Calculated properties

Q: What does r2SCAN give for a nearest-neighbor V_O–Al_Si pair in low quartz (SiO2) (net magnetization 0 μB (q = +1), 1 μB (q = 0), metastable geometry for q = +1) (remark: it has rearranged away from the named sites; one charge is never the lowest (negative U); this method missed its lab check)?
A: The transition level above valence band (+1/0) is 2.85 eV and the transition level below conduction band (+1/0) is 3.76 eV.

Task: estimate the transition-state theory on ωB97M-V//r²SCAN+rVV10 result for the ligand transfer F* + Hacac → acac* + HF, which hands acac to a top Ga atom (originally bonded to 3 N and 3 F) on GaN(0001) with 3 F per 4 outermost Ga atoms (1.40 nm² supercell) (remark: r2SCAN+rVV10 missed its lab check on barriers; a higher saddle may lie on the way; other bonds change too; the barrier may be largely the molecule's release from another site; the polar slab has an unscreened field; the products lie above the transition state).
Answer: log10 of the rate constant of crossing the barrier in s⁻¹ (from the adsorbed state, 150 °C) 8.3, log10 of the rate constant of crossing the barrier in s⁻¹ (from the adsorbed state, 250 °C) 9.1 and log10 of the rate constant of crossing the barrier in s⁻¹ (from the adsorbed state, 350 °C) 9.7

Task: estimate the r²SCAN+rVV10//rev-vdW-DF2 result for AlH(CH3)2* → AlH(CH3)* + CH3* on the Al/Ir-terminated IrAl(110) surface with 3.9 preadsorbed Al atoms/nm² (supercell area of 1.02 nm²) (remark: the same calculation in rev-vdW-DF2 missed its lab check on clean surfaces' barriers; the clean surface was searched harder than the layer; the saddle is mainly another motion than the bond's breaking).
Answer: energy of the transition state less that on the clean surface, both relative to the gas 1.47 eV

Task: estimate the PBEsol (partly with r²SCAN force constants) + T-matrix and Boltzmann transport result for Mo_In in bixbyite In2O3 (C2-symmetric In site, q = +2, 1 unpaired electron(s), no free-carrier scattering, 1×10²⁰ cm⁻³) (remark: the same calculation in r2SCAN missed its lab check on dopants that give free carriers; the defect's scattering is probably a little low; leaves out scattering by the defect's spin or reorientation; the force constants are rough; sensitive to a small gap between the defect's levels).
Answer: lattice thermal conductivity at 300 K (free paths limited by boundaries to 20 nm) 3.24 W/(m K), lattice thermal conductivity at 300 K (free paths limited by boundaries to 100 nm) 5.28 W/(m K) and lattice thermal conductivity at 300 K (free paths limited by boundaries to 1000 nm) 8.90 W/(m K)

Task: estimate the r²SCAN on r²SCAN+rVV10 geometries result for a free-standing (001) film of 6 cation layers cut from monoclinic (P21/c) ZrO2 (2×1 cell, bare, doped with 1 Mg for Zr and 1 O vacancy per 54 Å² cell, dopants in the outermost cation layer) (remark: the same calculation in r2SCAN+rVV10 missed its lab check; the doped film is only metastable with the dopants in the middle).
Answer: segregation energy from the film's middle (negative if favorable) -1.373 eV per Mg

Q: What does r²SCAN on r²SCAN+rVV10 geometries give for a surface W atom (bonded to H and 10 W; level with the adsorbate-free surface's top heavy atom; one of 2 alike) beside the adsorbed product of the step OH* → O* + H* (earlier: OH is adsorbed alone) on clean W(110) (surface coverage 0.88 nm⁻²) (remark: the product may have lower forms)?
A: The Bader charge of W (ground state) is 0.10 e and the Bader charge of W (with the core hole, counting its charge) is -0.46 e.

Q: What does HSE06 give for Mo_In in InAl3P4 in P-43m (atomically ordered alloy, each species in equilibrium with its pure elemental phase) (remark: a hybrid suits this metal reservoir poorly; not checked against measurements)?
A: The formation energy with Fermi level in mid gap is 2.11 eV, the most stable charge with Fermi level in mid gap is 1 e, the formation energy with Fermi level at valence band top (charge +1) is 0.91 eV, the formation energy with Fermi level at valence band top (charge 0) is 2.27 eV and the formation energy with Fermi level at valence band top (charge -1) is 4.16 eV.

Q: What does r2SCAN give for an O atom (bonded to 3 In and 1 Zn; 3.33 Å from the defect) at an O vacancy holding one H (charge +1; as H on metal; the missing O was bonded to 3 In; nearest metals In at 2.1 Å, In at 2.2 Å, In at 2.5 Å, Zn at 3.1 Å and Zn at 3.1 Å) in amorphous indium zinc oxide with an atomic In:Zn ratio of 2:1 (remark: not checked against measurements; a learned potential made the glass; without the cell's charged background, about 0.2 eV higher per unit of positive charge; with the core hole its sign may differ)?
A: The initial-state O 1s binding-energy shift (relative to its element's mean in the defect-free film) is -0.06 eV and the initial-state O 1s binding-energy shift (relative to the same atom without the defect) is 0.07 eV.

Task: estimate the LC-ωPBE result for an N dangling bond bonded to two Si, close to the interface of Si3N4 on polar Al0.25Ga0.75N faces (2.7 Å into the amorphous Si3N4 from interface 1, the metal face, (0001), of Al0.25Ga0.75N against Si3N4, total charge 0, reaction: N• + H2 → N-H + H) (remark: one path at one site in one model; the dangling bond's spin starts on another atom; not checked against measurements).
Answer: reaction energy from separated reactants to separated products -0.43 eV

Task: estimate the TASK on r²SCAN geometries result for Sn-doped GaN (P63mc, 6.25% of N sites substituted, 2.7×10²¹ cm⁻³) (periodic charge-neutral doping, pristine r2SCAN lattice constants, SOC not included) (remark: not checked against measurements).
Answer: computed mean energy of the third-lowest minority-spin impurity band in the gap (above the valence band edge) 2.71 eV, computed bottom of the third-lowest minority-spin impurity band in the gap (above the valence band edge) 1.81 eV, computed top of the third-lowest minority-spin impurity band in the gap (above the valence band edge) 3.42 eV, filling of the third-lowest minority-spin impurity band in the gap 40 %, share on Sn of the third-lowest minority-spin impurity band in the gap 37 % and share on Sn's neighbors of the third-lowest minority-spin impurity band in the gap 28 %

Q: What does RPBE//r²SCAN+rVV10 give for the removal of one surface atom as SiCl2(g) on clean (2×2) adatom-reconstructed Si(111) surface, with rest atoms, after uptake of 2.6 Cl atoms/nm² (1.53 nm² supercell) (remark: not checked against measurements; a rebuilt layer, which a real surface needn't reach; an upper bound)?
A: The removal energy (at the easiest site found, with any ligands taken from the surface) is 3.67 eV.

Q: What does PBEsol give for the band of the Hf-O stretch of O bonded to Hf and Mo (mixed with the antisymmetric Hf-O stretch of OH bonded to two Hf; one mode per cell) at the reacting site after the step O-H* + MoO2Cl2 → O-MoO2Cl* + HCl on hydroxylated (001) face of monoclinic-phase HfO2 with bridge-bonded OH at an areal density of 7.6 nm⁻² (1.1 nm² surface cell) (remark: such values missed their lab check in r2SCAN+rVV10; the product may have lower forms; less sure, as it couples to atoms that were held)?
A: The harmonic wavenumber is 410 cm-1.

Task: estimate the optB88-vdW on rev-vdW-DF2 geometries result for an ordered monolayer of the thiol C10H5F17S (R-SH → RS* + ½ H2, R = 1H,1H,2H,2H-perfluorodecyl) on bare θ-TaN(0001), ending in Ta (2.69 molecules per nm², 1 per cell) (remark: not checked against measurements; the uncoated surface has a lower, rebuilt form).
Answer: reaction energy per molecule (from the uncoated surface and the gas, negative if favourable) -4.00 eV

Q: What does ωB97M-V//ωB97X-D3(BJ) give for the gas-phase ion-pair formation e⁻ + PMe2(NEtMe) → PMe(NEtMe)⁺ + CH3⁻ + e⁻ (remark: not checked against measurements)?
A: The thermochemical threshold energy at 0 K is 8.99 eV.

Q: What does RPBE on rescaled r²SCAN geometries give for the V_Co–F complex in CoSi2 in Fm-3m (F neighboring 2 Si, incl. Co vacancy formation, μ_F from F2(g), μ_Co from pure Co) (remark: not checked against measurements)?
A: The solution energy (without zero-point energy) is 0.63 eV and the solution energy (with zero-point energy from r2SCAN) is 0.65 eV.

Task: estimate the RPBE//rev-vdW-DF2 result for the dissociation of adsorbed CH3CH2I into adsorbed CH2CH2I and H on C6H6-precovered Mo(110) (1.7 C6H6 per nm²) (supercell area of 1.75 nm²) (remark: the clean surface's value is doubtful; the saddle is mainly another motion than the bond's breaking; a reactant or product has no intact minimum; the clean surface's cell may differ in width; further bonds break past the saddle).
Answer: energy of the transition state less that on the clean surface, both relative to the gas 0.27 eV

Task: estimate the ωB97M-V/SMD//B3LYP-D4 result for the oxidation of the Ge–Si bond in SiGe (modeled as a Ge(SiH3)3-SiH3 cluster) by H2O2 together with F⁻ in aqueous solution (extra explicit H2O: 3, etchant: 1 M and preassociated, oxidation: multistep) (remark: this method missed its lab check).
Answer: Gibbs energy of the reactant complex relative to the separated reactants (25 °C) 21.5 kJ/mol, Gibbs energy of the first transition state relative to the separated reactants (Si-F forms, 25 °C) 54.4 kJ/mol, Gibbs energy of the intermediate relative to the separated reactants (with the bond whole, 25 °C) 28.9 kJ/mol, Gibbs energy of the second transition state relative to the separated reactants (Ge-O forms, Si-O forms, Ge-Si breaks and O-O breaks, 25 °C) 83.7 kJ/mol and Gibbs energy of the product complex relative to the separated reactants (25 °C) -371.5 kJ/mol

Q: What does r2SCAN give for Co migration by the vacancy mechanism in NiSi2 in Fm-3m (on Ni's site, paired with a vacancy of Ni)?
A: The Bader charge of Co (in the lowest state) is -1.01 e, the magnetic moment of Co (in the lowest state) is 0 μB, the relaxation volume (in the lowest state) is -9.3 Å³ and the shortest Co-Si distance (in the lowest state) is 2.31 Å.

Task: estimate the r2SCAN result for O-site N with added H close to the a-Al2O3/a-InGaZn4O7 interface (depth in a-Al2O3 = 0.3 Å, relative to interface 1) (remark: one site in one model; a metastable level in HSE06; the glass itself may hold the carrier; the same calculation in HSE06 missed its lab check).
Answer: transition level above valence band of amorphous InGaZn4O7 (+1/0) 0.22 eV

Q: What does DD-RSH-CAM give for Pd on Nb's site in ferroelectric LiNbO3 in R3c (remark: less sure for a partly filled d or f shell; a charge may not be stable)?
A: The transition level above valence band (+2/+1) is 2.20 eV, the transition level below conduction band (+2/+1) is 3.99 eV, the transition level above valence band (+1/0) is 2.29 eV, the transition level below conduction band (+1/0) is 3.91 eV, the transition level above valence band (0/-1) is 2.38 eV and the transition level below conduction band (0/-1) is 3.81 eV.

Task: estimate the PBEsol result for Nb self-diffusion along the Σ5 (210)[001] symmetric tilt grain boundary in bcc Nb (remark: the same calculation in r2SCAN missed its lab check).
Answer: activation energy including any defect formation (along [001]) 0.80 eV

Task: estimate the HSE06 on r²SCAN geometries result for an In atom (bonded to 5 O at 2.09 to 2.20 Å) in amorphous indium gallium oxide with an atomic In:Ga ratio of 1:2 (pristine, quenched model 7) (remark: such values missed their lab check, which had only other elements; a learned potential made the glass).
Answer: quadrupole coupling C_Q of ¹¹⁵In -59 MHz

Q: What does r²SCAN+rVV10 give for the reaction Ga (second layer) + Si (top layer) → Ga (top layer) + Si (second layer) (direct exchange between the top two layers; the two bonded atoms swap places directly, with no adatom or vacancy to help) on clean Si(001)-(2×1) under −3.0% biaxial strain (2.22 nm² supercell) (remark: the reference surface relaxed to a lower form)?
A: The zero-point correction to the activation barrier is -0.04 eV.

Q: What does HSE06-D3//r²SCAN+rVV10 give for SiH(NMe2)3 adsorbed on hydroxylated β-Ga2O3(010), with 5.8 terminal OH and 5.8 bridging OH per nm² (coverage 0.73 × 10¹⁴ cm⁻², molecular state) (remark: not checked against measurements)?
A: The adsorption energy (negative if bound) is -0.97 eV.

Task: estimate the HSE06 ΔSCF on r²SCAN+rVV10 geometries result for a Co atom (in C12H9Co2O6; bonded to 5 C and Co; one of 2 alike) of reacted dicobalt hexacarbonyl tert-butylacetylene (split into C12H9Co2O6 (on N and Si) and H (on N)) on bare (0001) β-Si3N4 (surface coverage 0.67 nm⁻²) (remark: its lab check passed, but had no case like this; the surface is metastable, as it has a lower form; its calibration, in a metal, may not carry over; other products may be lower; less sure for a transition metal in a compound).
Answer: core-level Co 2p3/2 binding energy (from the vacuum level of the adsorbate-free surface, calibrated to one measured line) 785.90 eV

Q: What does RPBE//rev-vdW-DF2 give for the elementary step CH2CCHC(CH2)O* + * → CH2C(O)CHCCH* + H* on NiAl(100) with Al termination?
A: The activation barrier from the adsorbed reactant is 0.72 eV.

Task: estimate the HSE06 ΔSCF on r²SCAN geometries result for a nearest-neighbor Y_Zr–Al_Zr pair in HfZrO4 in Pc (polar orthorhombic phase, Hf and Zr in alternate (001) planes, charge 0, atom: Y with 7 O at 2.19 to 2.37 Å, part of the defect) (remark: such values missed their lab check, which had only other elements).
Answer: core-level Y 3d binding-energy shift (relative to Y on Hf's site at charge -1) 0.35 eV

Q: What does r2SCAN give for Li-B codoped zincblende ZnO with 8.33% and 8.33% of the cations replaced, respectively (stress-free, Zn40Li4B4O48 SQS supercell, one configuration) (remark: not checked against measurements)?
A: The energy relative to the wurtzite phase is -12.7 meV per formula unit.

Q: What does PW6B95-D3(BJ)//ωB97X-D3(BJ) give for the gas-phase oxidative addition Ru(Me-amd)2(CO) + CH3CH2I → Ru(Me-amd)2(C2H5)I(CO) (Me-amd: N,N'-dimethylacetamidinate) (remark: the same calculation in ωB97M-V missed its lab check on transition metals' reaction enthalpies; the path may end in a higher isomer of the product)?
A: The reaction enthalpy at 298 K is -50.7 kJ/mol.

Q: What does PBEsol on r²SCAN+rVV10 geometries give for the CoSi2/Ga0.67Sc0.33N/CoSi2 stack in short circuit ((0001)-oriented wurtzite film, Si-terminated (111) electrodes) (8 cation planes, ordered alloy with zigzag chains of the minority cation, fluorite-type CoSi2 strained to the film, abrupt single-domain model) (remark: not checked against measurements)?
A: The out-of-plane electric field in the film (negative if it opposes the polarization) is 3.1 MV/cm.

Q: What does HSE06 on r²SCAN geometries give for an O atom (bonded to 1 Ga and 2 Zn; 2.96 Å from the defect) at an O vacancy with one H 3.4 Å away (charge -1; as H on metal; the missing O was bonded to 1 Ga and 2 Zn; the metals nearest to the vacant site are Zn at 1.6 Å, Zn at 1.7 Å, Zn at 2.1 Å, Zn at 2.2 Å and Zn at 3.3 Å) in a-InGaZnO (In:Ga:Zn = 1:1:4) (remark: such values missed their lab check; a learned potential made the glass; it may ionize in a larger cell; metals trap two of the electrons, and in HSE06 such forms are almost never as stable as charge +1; includes a lasting rearrangement of the glass)?
A: The quadrupole coupling C_Q of ¹⁷O is 4.70 MHz.

Task: estimate the harmonic transition-state theory on rev-vdW-DF2 result for surface Al(CH3)3 splitting into Al(CH3)2 and CH3, all adsorbed, on Al/Co-terminated CoAl(110) precovered with 6.6 CH3 per nm² (supercell area of 0.91 nm²) (remark: this method missed its lab check on clean surfaces' barriers; the layer rearranges into a higher form than its reference, and a lower one may exist; an adsorbed state may be short-lived; only an estimate, as no saddle converged; DFT didn't follow the whole path).
Answer: log10 of the backward rate constant in s⁻¹ (300 °C, per site at unit coverages) -2.9